Sc₂TiGa₉ (P4/mmm, no. 123), neutral Ti-on-Ga antisite defect (site 3 of 4), 24-atom cell, chemical potentials of the pure elements by BEEF-vdW (remark: doubtful: it includes the strain energy of another functional's geometry) -> formation energy E_f 0.34 eV
Sc₈C₃N (R-3m, no. 166), neutral Sc monovacancy (next to 3 C), 24-atom cell, chemical potentials of the pure elements by DFT (r2SCAN) -> formation energy E_f 4.51 eV
YAgSnTe₃ (P2₁/m, no. 11), neutral Ag monovacancy, 24-atom cell, chemical potentials of the pure elements by BLYP (remark: doubtful: it includes the strain energy of another functional's geometry) -> formation energy E_f 0.33 eV
SrPtAl₂Si (I4mm, no. 107), neutral Pt-on-Al antisite defect, 25-atom cell, chemical potentials of the pure elements by DFT (r2SCAN) -> formation energy E_f -0.17 eV
Pb₃SnS₂Se₂ (Pmm2, no. 25), neutral Pb monovacancy (site 2 of 3), 32-atom cell, chemical potentials of the pure elements by SCAN (remark: doubtful: it includes the strain energy of another functional's geometry) -> formation energy E_f 2.22 eV
Co₂NiAl (I-4m2, no. 119), neutral Al-on-Co antisite defect (site 1 of 2), 32-atom cell, chemical potentials of the pure elements by DFT-PBEsol -> formation energy E_f -0.04 eV
GaTaO₄ (Pnc2, no. 30), neutral Ta monovacancy, 24-atom cell, chemical potentials of the pure elements by DFT (r2SCAN) -> formation energy E_f 18.03 eV
Nb₄AlGeC₂ (P-6m2, no. 187), neutral Ar interstitial, 32-atom cell, chemical potentials of the pure elements by TPSS (remark: doubtful: it includes the strain energy of another functional's geometry) -> formation energy E_f 7.67 eV